DFT results

Task: estimate the rev-vdW-DF2 result for CuZrF6 in P-3.
Answer: formation energy -2.88 eV per atom

Q: What does DFT-HSE06 give for Ga2MgGeO6 in R3?
A: The computed smallest direct gap is 5.074 eV and the median energy of the optical transitions is 12.37 eV.

Task: estimate the PET-OMAD-S (machine-learned potential) result for CaGa2Se2Te2 in Cccm.
Answer: volume 27.4 Å³ per atom

Task: estimate the SevenNet-0 (machine-learned potential) result for Pb7S3SeTe3 in R3m (under biaxial strain of -1.5% in the (10-10) plane).
Answer: volume 30.5 Å³ per atom

Task: estimate the WC+SOC result for Hg2ZrSb in I-4m2 ((001) biaxial strain, ε∥ = -2.4%, ε⊥ = 0).
Answer: density of states within about 0.2 eV of the Fermi level 0.479 states/eV per atom and mean Fermi velocity 4.520 10⁵ m/s

Task: estimate the DFT-r2SCAN result for Cr2SrKRbO8 in R3m ((0001) biaxial strain, ε∥ = +4.5%, ε⊥ = 0).
Answer: computed band gap 3.20 eV

Q: What does DFT-r2SCAN give for Ca2Cu2AsSb in Ama2?
A: The density is 5.154 g/cm³, the mean distance to the nearest neighbour is 2.661 Å, the lattice constant a is 8.128 Å, the lattice constant b is 14.88 Å and the lattice constant c is 8.606 Å.

Task: estimate the evGW0@r²SCAN result for arsenic(III) chloride in R-3 (under 6 GPa).
Answer: computed smallest direct gap 5.380 eV

Task: estimate the DFT-PBEsol result for Ga4SrGe3 in P4/mmm (remark: without LO-TO splitting).
Answer: highest zone-center phonon frequency 179 cm⁻¹

Q: What does DFT-PBEsol give for Sn9Ge3Si8 in C2 (ε_[001] = +1%, uniaxial)?
A: The energy relative to the unstrained cell is 0.514 meV/atom and the uniaxial stress, positive in tension is 0.690 GPa.

Q: What does PET-MAD-S 1.6 (machine-learned potential) give for GaAl3Au2Hf2 in Fmmm?
A: The volume is 16.9 Å³ per atom.

Q: What does PBEsol+DMFT give for Co3NiCu2 in P4mm (-0.5% biaxial strain in the (001) plane)?
A: The largest lasting moment of a d shell in the paramagnet is 1.028 μB, the largest instantaneous moment of a d shell is 1.645 μB and the mass enhancement of the quasiparticles is 2.402.